According to DD-PBE0 on HSE06 geometries, a substitutional Al impurity at the Zr site next to a substitutional Ti impurity at the Hf site in ordered Hf0.5Zr0.5O2 (Pc) (polar orthorhombic phase, Hf and Zr in alternate (001) planes, charge 0, spin 1/2, about C1 symmetry, nucleus: O with 1 Al at 1.97 Å, 1 Hf at 2.31 Å and 1 Zr at 2.46 Å, with the most spin) (remark: a lower, rearranged state exists) has an isotropic ¹⁷O hyperfine coupling a of -47.1 MHz, an axial ¹⁷O hyperfine coupling b (A∥ = a + 2b) of -123 MHz, a quadrupole coupling eQVzz/h of ¹⁷O of -13.2 MHz and a net spin on the atom (in its Voronoi cell) of 0.820 electrons.

At the HSE level, a substitutional Ca impurity at the Al site next to an interstitial H atom in sapphire (Al2O3) (charge +2, spin 1, about C1 symmetry, nucleus: O with 3 Al at 1.86 to 1.94 Å and 1 Ca at 2.15 Å, 2.15 Å from the atom with the most spin) shows an isotropic ¹⁷O hyperfine coupling a of -32.7 MHz, an axial ¹⁷O hyperfine coupling b (A∥ = a + 2b) of -32.8 MHz, a quadrupole coupling eQVzz/h of ¹⁷O of -6.04 MHz, a field-gradient asymmetry η of 0.28, a net spin on the atom (in its Voronoi cell) of 0.391 electrons and a net s spin on the atom (in its PAW sphere) of 0.011 electrons.

At the DD-PBE0 on HSE06 geometries level, a substitutional vanadium impurity at the Hf site in monoclinic HfO2 (P21/c) (charge 0, spin 1/2, about C1 symmetry, nucleus: O with 1 V at 2.08 Å and 3 Hf at 2.15 to 2.25 Å, 2.08 Å from the atom with the most spin) shows an isotropic ¹⁷O hyperfine coupling a of 2.79 MHz, an axial ¹⁷O hyperfine coupling b (A∥ = a + 2b) of 2.01 MHz, a quadrupole coupling eQVzz/h of ¹⁷O of -1.88 MHz and a net spin on the atom (in its Voronoi cell) of -0.004 electrons.

At the DD-PBE0 on HSE06 geometries level, a substitutional Tc impurity at the Zr site in monoclinic ZrO2 (charge +2, spin 1/2, about C1 symmetry, nucleus: O with 1 Tc at 1.86 Å and 2 Zr at 2.26 to 2.29 Å, 1.86 Å from the atom with the most spin) shows an isotropic ¹⁷O hyperfine coupling a of -3.26 MHz, an axial ¹⁷O hyperfine coupling b (A∥ = a + 2b) of -13.3 MHz, a quadrupole coupling eQVzz/h of ¹⁷O of -5.04 MHz and a net spin on the atom (in its Voronoi cell) of 0.061 electrons.